Simulation summary

* InGa<sub>5</sub>Se<sub>6</sub>, isolated sheet: revPBE (remark: doubtful: it includes the strain energy of another functional's geometry) mixing energy relative to isostructural InSe and GaSe sheets 7.858 meV/atom
* InGa<sub>7</sub>Se<sub>8</sub>, isolated sheet: PET-OMat-S+D3(BJ) (machine-learned potential) (remark: doubtful: the cell and its end members may not have kept one structure) mixing energy relative to isostructural InSe and GaSe sheets 8.057 meV/atom